Simulation summary

When orthorhombic Sc₂TiO₅ in No. 36 is calculated with TM (remark: doubtful: it includes the strain energy of another functional's geometry), the formation energy per atom is -3.31 eV/atom.